Computed values

compound, theory, shortest bond from adsorbate C to surface Al [Å], shortest bond from adsorbate N to surface Al [Å], longest C-C bond length within the adsorbate [Å], longest C-N bond length within the adsorbate [Å]
CH3C(CH2)NCHCHN(ads) on NiAl(100) with Al termination, rev-vdW-DF2, 2.02, 1.86, 1.53, 1.55